Task: estimate the DFT-HSE06 result for the W–O complex (W_In–O_i) in monoclinic IGZO (InGaZnO4) [P2/m, #10] (ordered cation sublattice, most stable configuration taken separately for each charge state) (remark: not checked against measurements).
Answer: E(3+/+) - E_VBM 1.48 eV, shift per unit pressure of the (+3/+1) defect level measured from the valence band edge, ET − EV -21 meV/GPa and d[EC − ε(+3/+1)]/dP 44 meV/GPa

Task: estimate the ωB97M-V/SMD//B3LYP-D4 result for the fourth transition state in the aqueous cleavage of the Si-N bond of Si(NH2)3-N(SiH3)2 (a cluster model of silicon nitride) by water (helped by H2SO4) (3 further explicit waters, etchant at 1 mol/L, its parts already together, associative path; at this point: Si-N breaks).
Answer: Si-N Wiberg bond order (bond to the leaving group) 0.20, IAO atomic charge at the Si centre 1.79 e and IAO charge on the leaving N -1.14 e

Task: estimate the r2SCAN ΔSCF on r2SCAN+rVV10 geometries result for a surface Ir atom (bonded to 9 Ir, and to N of the adsorbate; 0.2 Å above the adsorbate-free surface's top heavy atom; one of 2 alike) beside intact adsorbed Ta(NMe2)5 on clean Ir(111) (areal coverage of 0.98 per square nanometer) (remark: its lab check passed, but had no case like this; partly dissociated, with a bond stretched by over 18%).
Answer: iridium 4f7/2 electron binding energy below the Fermi level after calibration against a single experimental peak 60.62 eV, ΔBE(Ir 4f7/2) vs. the substrate peak -0.19 eV, initial-state part of BE(Ir 4f7/2) − BE(substrate Ir 4f7/2) -0.28 eV and core-hole screening contribution to the Ir 4f7/2 BE shift relative to the substrate signal 0.09 eV

Task: estimate the DFT-HSE06 result for a Si dangling bond (backed by three Si, a centre of the Pb family) near the interface of Si(001) surface covered with Si2N2O (0.8 Å into the Si from interface 1, total charge 0, reaction: Si-H + H2O → Si-OH + H2) (remark: one path at one site in one model; the bonds that change differ from those named; not checked against measurements).
Answer: forward activation energy 2.09 eV, Ea,rev 2.20 eV and EFS − EIS -0.11 eV

Task: estimate the RPBE//rev-vdW-DF2 result for the reaction Ti(CH3NCH2)(N(CH3)2)* → Ti(N(CH3)2)* + CH3NCH2* on Si-terminated C54-TiSi2(111).
Answer: activation energy (Ea) relative to the adsorbed reactant state 0.62 eV

Task: estimate the scalar-relativistic r2SCAN result for the S–La pair (neutral atoms, isolated) (sign convention: + for a positive La end, state: lowest found).
Answer: μ at 0.6 Å separation -0.74 D, μ at 0.7 Å separation 1.67 D, μ at 0.8 Å separation 3.28 D, μ at 0.9 Å separation 2.73 D, μ at 1 Å separation 2.37 D and μ at 1.1 Å separation 3.43 D

Q: What does DFT-r2SCAN give for C [Fd-3m] (in hydrostatic tension)?
A: The minimum C–C distance at maximum stress among atoms that are neighbors in the unstrained crystal is 1.82 Å and the longest C–C bond length at peak stress (bonds as defined in the unstrained crystal) is 1.82 Å.

Q: What does DD-PBE0 on HSE06 geometries give for the Cl–vacancy complex (ClC–VC) in 4H-silicon carbide (4H polytype, charge +2, spin 1/2, on the quasi-cubic site of C and the quasi-cubic site of C, about C1 symmetry, nucleus: C with 4 Si at 1.87 to 2.04 Å, 3.41 Å from the atom with the most spin)?
A: The isotropic ¹³C hyperfine coupling constant is 39.1 MHz, the b(¹³C) (where A∥ = a + 2b) is 4.20 MHz and the atomic spin population (Voronoi partitioning) is 0.047 electrons.

Task: estimate the DFT-HSE06 result for a Si vacancy (VSi) in zircon-type hafnium silicate (charge-state-specific ground-state geometry) (remark: the supercell may bias an open shell's anisotropy; not checked against measurements).
Answer: formation energy change ΔE_form at the VBM for defect charge -1 and a -1.5% hydrostatic change in cell volume 79 meV, formation energy change ΔE_form at the VBM for defect charge -1 and a +1.5% hydrostatic change in cell volume -112 meV, E_form(ε_biax = -2%) − E_form(ε_biax = 0), (001) plane, q = -1, EF = EV 158 meV, E_form(ε_biax = +2%) − E_form(ε_biax = 0), (001) plane, q = -1, EF = EV -301 meV, change in defect formation energy at -1% strain under uniaxial stress along [100] for charge state -1, most favorable orientation, Fermi level at the VBM 37 meV and change in defect formation energy at +1% strain under uniaxial stress along [100] for charge state -1, most favorable orientation, Fermi level at the VBM -76 meV

Q: What does B2GP-PLYP-D3(BJ)//ωB97X-D3(BJ) give for the splitting of a free IrOF2 molecule into neutral IrOF and F fragments (remark: not checked against measurements)?
A: The bond dissociation energy at 0 K is 3.08 eV.

Task: estimate the r2SCAN+rVV10 result for the reaction Al-O + H2O → Al-OH + H-O of one molecule with one Al-O bond in non-crystalline Zr2Al2O7 (at one 1.75 Å bond picked for a low transition state, with the attacked Al bonded to 4 O, and the leaving O to 2 Al and 1 Zr at angles of 108° and 112° to the bond, before the molecule comes) (remark: a learned potential made the glass).
Answer: QTAIM charge of the attacked Al center 2.48 e and AIM charge on the departing oxygen atom -1.62 e

Task: estimate the r2SCAN+rVV10 result for the reaction Si-F + NH3 → Si-NH2 + HF of one molecule with one Si-F bond in FSG (SiOF) with 7 at.% F (modeled as Si36F8O68) (at one 1.58 Å bond picked for a low transition state, with the attacked Si bonded to F at 1.58, O at 1.60, O at 1.61 and O at 1.62 Å, and the leaving F to Si at 1.58 Å, the 2nd of 2 such) (remark: this method missed its lab check on reaction energies; the glass is a bond-switching model).
Answer: energy change on reaction (starting from the free gas and the empty glass, by-product lost to the gas phase, negative if energetically favoured) 0.74 eV

Q: What does CCSD(T)//PBE0-D3(BJ) give for the gas-phase reaction SiCl2(OMe2) → SiCl2 + Me2O (remark: not checked against measurements)?
A: The bond dissociation enthalpy, ΔH_298 is 63.3 kJ/mol.

Task: estimate the DFT-HSE06 result for isolated Al adatom on an unsupported InSe monolayer (remark: depends on the cell's size; the same atoms are lower as another defect; not checked against measurements).
Answer: binding energy of the free neutral atom to the sheet (positive if bound) 1.16 eV

Task: estimate the CCSD(T)//PBE0-D3(BJ) result for the gas-phase reaction Al(hfac)(CH3)2 → Al(CH3)2 + hfac (hfac: hexafluoroacetylacetonate) (remark: not checked against measurements).
Answer: reaction enthalpy ΔrH at T = 298 K 582.1 kJ/mol

Task: estimate the ωB97M-V//ωB97X-D3(BJ) result for gaseous VH⁺ (cation of: vanadium monohydride).
Answer: spin multiplicity of the ground state 4

Q: What does PBEsol ΔSCF on HSE06 geometries give for a Si atom (bonded to 1 F at 1.60 Å and 3 C at 1.83 to 1.86 Å; bonded to the added F; 0.9 Å into the 4H-SiC from the interface) at a Si dangling bond (backed by three C) with added F (charge 0; 0.2 Å into the 4H-SiC from the interface) in a stack of SiO2-covered 4H-SiC(11-20) (remark: atoms' shifts narrowly missed their lab check; one small model of the interface; the frozen core made Si's shifts 12% too large in test molecules)?
A: The Si 2p CLS vs. the same atom with the defect absent is 0.90 eV, the Si 2p chemical shift due to initial-state effects, relative to the same atom in the defect-free system is 0.74 eV and the final-state (screening) contribution to the Si 2p binding energy shift relative to the same atom in the defect-free structure is 0.16 eV.

Q: What does PW6B95-D3(BJ)//ωB97X-D3(BJ) give for the addition reaction MoO2Br2 + NH3 → Mo(NH2O)(OH)Br2 in the gas phase (remark: not checked against measurements; part of the path wasn't followed, so the barrier may be higher)?
A: The H(TS) − H(separated reactants) at 298 K for triplet step 1 of 2 is 273.4 kJ/mol.

Task: estimate the PBE0-D3(BJ)/SMD//B3LYP-D4 result for Sn-O bond breaking by acid hydrolysis (H3O⁺, aqueous) in the Sn(OH)2F-OSn(OH)3 cluster model of SnO2 (3 more waters included explicitly, 1 mol dm⁻³ etchant, proceeds by hydrolysis) (remark: this method missed its lab check; the change with temperature is unreliable; the metal has fewer neighbors than in many solids, so may react far more easily than its film; the metal may hold too few waters; ωB97M-V's barriers on metals are below measured ones; forms with a further bridge, which can be much lower, were left out).
Answer: log10 of the Eyring rate constant per bond (s⁻¹) at 80 °C and 1 M etchant 7.0 and log10 of the Eyring rate constant per bond (s⁻¹) at 160 °C and 1 M etchant 8.0

Q: What does ωB97X-D3(BJ) give for the exchange reaction ZrCl4(g) + SiH2I2(g) → ZrCl3I(g) + SiH2ClI(g)?
A: The length of the new zirconium–iodine bond in the first reaction product is 2.65 Å, the MBO of the newly formed Zr–I bond in product 1 is 1.19, the q_Zr (Hirshfeld, product 1) is 0.56 e, the distance between the newly bonded Si and Cl atoms in the second product is 2.04 Å, the Mayer bond order of the new Si-Cl bond in the second product is 1.18 and the charge on the silicon centre in the second product by Hirshfeld partitioning is 0.30 e.

Q: What does harmonic transition-state theory on r2SCAN+rVV10//rev-vdW-DF2 give for the splitting of surface-bound SiHOC(CH3)(CHC(CH3)(O)) into surface-bound acac and SiH fragments on the NiSi2(111) slab terminated by silicon (acac: acetylacetonate) (remark: the same calculation in rev-vdW-DF2 missed its lab check on barriers)?
A: The log10 of the forward rate coefficient in s⁻¹ at 200 °C is -0.8, the log10 of the forward rate coefficient in s⁻¹ at 300 °C is 1.8, the log10 of the forward rate coefficient in s⁻¹ at 400 °C is 3.6 and the log10 kb (s⁻¹ per site, unit coverages) at 300 °C is 6.6.

Q: What does DFT-HSE06 give for a vacancy of Si in diamond cubic Si [Fd-3m] (in its lowest form at each charge) (remark: the spin is unsure)?
A: The Fermi level above EV at which the stable charge state changes between 0 and -1, for a hydrostatic volume change of -1.5% is 0.811 eV, the Fermi level above EV at which the stable charge state changes between 0 and -1, for a hydrostatic volume change of +1.5% is 0.792 eV, the thermodynamic transition level 0/-1 above the valence band edge for -2% biaxial strain on (001), in the most stable defect orientation is 0.890 eV, the thermodynamic transition level 0/-1 above the valence band edge for +2% biaxial strain on (001), in the most stable defect orientation is 0.668 eV, the ε(0/-1) − E_VBM for the lowest-energy orientation under [110] uniaxial stress at -1% strain is 0.690 eV and the ε(0/-1) − E_VBM for the lowest-energy orientation under [110] uniaxial stress at +1% strain is 0.770 eV.

Q: What does r2SCAN+rVV10 give for the reaction N-SiH2I* + H → N-SiHI* + H2 (hydrogen abstraction by a radical; following N-H* + SiH2I2 → N-SiH2I* + HI; the grafted Si is bonded to one NH of the surface) on β-Si3N4(0001) (NH2: 6.0/nm², NH: 6.0/nm²) (1.50 nm² surface cell) (remark: not checked against measurements; no other adsorption site was searched)?
A: The pre-reaction adsorption energy (negative = energetically favorable) is -0.10 eV.

Q: What does HSE06 on r2SCAN geometries give for an In atom (neighbours O at 2.11, 2.15, 2.16, 2.17 and 2.20 Å; nearest metal Ga at 3.22 Å; 6.38 Å from the defect) at an O vacancy holding one H (charge 0; as H on metal; the missing O was bonded to 2 In, 1 Ga and 1 Zn; nearest metals Zn at 2.0 Å, In at 2.3 Å, In at 2.3 Å, Ga at 2.3 Å and Ga at 3.3 Å) in amorphous In-Ga-Zn oxide (In:Ga:Zn = 4:1:1) (remark: a learned potential made the glass; it may ionize in a larger cell; this form is never the stable one in HSE06)?
A: The s-orbital spin population in the atom's PAW sphere is 0.005 electrons, the p contribution to the atom's net spin in its projector augmented-wave (PAW) sphere is 0.002 electrons and the spin-up minus spin-down d occupation in the atom's PAW sphere is 0.001 electrons.

Q: What does LAK ΔSCF on r2SCAN geometries give for an O atom (bonded to 4 Hf at 2.03 to 2.54 Å; 0.2 Å from the defect's centre; 4.2 Å into the amorphous HfO2 from the electrode's outer plane) at an O vacancy (4.2 Å into the amorphous HfO2 from the electrode's outer plane) in a stack of amorphous HfO2 film with TiN(001) top and bottom electrodes and 5.2 × 10¹⁴ cm⁻² of extra oxygen (remark: atoms' shifts narrowly missed their lab check; one small model of the interface; the stack has a lower, rebuilt form; includes a wider rearrangement of the stack; atoms move off their sites; the defect has rebonded away from its first site; the oxide's binding energies are probably too high)?
A: The O 1s CEBE (zero at EF, scale calibrated to one measured line) is 530.38 eV.

Task: estimate the rev-vdW-DF2 result for an antiparallel bilayer of BN midway between Ab Ba and Ab Cb stacking (registry given bottom first, anions in caps) (remark: not checked against measurements; sensitive to the choice of valence shells).
Answer: energy relative to Ab Ba stacking 5.17 meV per unit cell and interlayer gap Δz between the interfacial atomic planes 3.340 Å

Task: estimate the DFT-PBEsol result for 1L-GeS in the SnS-type phase (at -2% biaxial strain, in a form with the polar displacement turned along the zigzag axis, on the polar form's lattice) (remark: not checked against measurements).
Answer: total energy with respect to the polar structure 60.68 meV per 4-atom cell

Q: What does r2SCAN+rVV10 give for Sc,Nb-codoped polar orthorhombic ZrO2 (Pca2₁) with 12.5% Sc and 12.5% Nb on the cation sites (stress-free, one Zr24Sc4Nb4O64 SQS, monodomain, 1 = long axis, 3 = polarization direction with fluorite as the nonpolar reference) (remark: not checked against measurements)?
A: The elastic modulus C11 is 342 GPa, the elastic modulus C22 is 373 GPa, the elastic modulus C33 is 365 GPa, the elastic modulus C23 is 119 GPa, the elastic modulus C13 is 93 GPa and the elastic modulus C12 is 127 GPa.

Q: What does B3LYP-D4/C-PCM give for the intermediate in the aqueous cleavage of the Ge-Ge bond of GeF3-GeH3 (a cluster model of germanium) by HF (3 further explicit waters, etchant at 1 mol/L, associative path; at this point: adduct)?
A: The length of the Ge–Ge bond to the leaving group is 2.443 Å.

Task: estimate the LAK on r2SCAN geometries result for an In atom (bonded to 6 O; 3.35 Å from the defect) at interstitial H (charge +1; as a hydroxyl; nearest metals Zn at 2.4 Å, In at 2.6 Å, Ga at 2.7 Å, In at 3.1 Å and In at 3.1 Å) in amorphous In-Ga-Zn oxide (In:Ga:Zn = 3:1:1) (remark: such values missed their lab check, which had only other elements; a learned potential made the glass).
Answer: ¹¹⁵In NQCC (C_Q) 175 MHz

Task: estimate the r2SCAN-D4//ωB97X-D3(BJ) result for dissociative electron capture by gaseous ZnHF to give ZnF + H⁻ (remark: not checked against measurements).
Answer: thermochemical threshold at 0 K 2.73 eV

Q: What does rev-vdW-DF2 give for the loss of one H atom from adsorbed CH3CHCHC to the Rh(111) surface, leaving CH3CCHC* and H*?
A: The C–H distance in the transition state, breaking bond is 1.55 Å, the absolute value of the transition-state imaginary frequency, frozen slab is 788 cm^-1, the transition-state net Bader charge of the adsorbate is -0.36 e and the ZPE correction to the forward barrier is -0.14 eV.